First-principles data

With r²SCAN, we obtain for Na2Rh12Sb7 (space group P-6, #174) a bulk modulus B_0 of 143 GPa. Calculations on B16Ni8O48Sn7V (space group R-3, #148) with r²SCAN+U yield a bulk modulus B_0 of 176 GPa. Calculations on ordered MgTe0.2Se0.8 (space group I-4m2, #119) with r²SCAN yield a bulk modulus B_0 of 47 GPa. Calculations on Li3LaPt2 (space group C2/m) with r²SCAN yield a bulk modulus B_0 of 55 GPa. Calculations on CrCu16S8Se24Sn8Zn7 (space group P1, #1) with r²SCAN yield a bulk modulus B_0 of 66 GPa. Calculations on anti-Ruddlesden-Popper Ca4OSb2 (space group I4/mmm, #139) with r²SCAN+rVV10 yield a bulk modulus B_0 of 55 GPa. Calculations on AlN2Y (space group Pna2_1, #33) with r²SCAN yield a bulk modulus B_0 of 155 GPa. With r²SCAN+rVV10, we obtain for Th5As4Se (space group Immm) a bulk modulus B_0 of 108 GPa. With r²SCAN, we obtain for L-LiO8Ta3 a bulk modulus B_0 of 120 GPa. With PBEsol, we obtain for C3Cr2Ta2 (space group C2/m, #12) a bulk modulus B_0 of 269 GPa. Calculations on C3Ga2Zr5 (space group R-3m, #166) with r²SCAN yield a bulk modulus B_0 of 147 GPa. With r²SCAN+rVV10, we obtain for Cs2PtSe2 (space group Immm, #71) a bulk modulus B_0 of 33 GPa. Calculations on CGe3Nb5 (space group P6_3/mcm, #193) with r²SCAN yield a bulk modulus B_0 of 194 GPa. Calculations on La3Co2Al3 (space group C2/m) with r²SCAN yield a bulk modulus B_0 of 64 GPa. With r²SCAN, we obtain for B4Ta2V (space group Immm, #71) a bulk modulus B_0 of 295 GPa. With PBEsol, we obtain for C5Ta2Zr3 (space group R-3m, #166) a bulk modulus B_0 of 278 GPa. With r²SCAN+rVV10, we obtain for AgHg24Se32Zn7 (space group I-42m, #121) a bulk modulus B_0 of 56 GPa. With r²SCAN+U, we obtain for Li7W5O16 (space group P1) a bulk modulus B_0 of 83 GPa. With r²SCAN+rVV10, we obtain for AsHf2Te2 (space group R-3m, #166) a bulk modulus B_0 of 43 GPa. Calculations on La3Mg3Ru2 (space group P4/mmm, #123) with r²SCAN yield a bulk modulus B_0 of 50 GPa. With r²SCAN, we obtain for Ru2Pt3 (space group I4/mmm) a bulk modulus B_0 of 294 GPa. With r²SCAN, we obtain for CaLa2O6Sn (space group R-3, #148) a bulk modulus B_0 of 111 GPa. Calculations on BaP4Pd2 (space group I4/mmm, #139) with r²SCAN yield a bulk modulus B_0 of 96 GPa. Calculations on BaSrCuSi (space group R3m) with r²SCAN yield a bulk modulus B_0 of 20 GPa.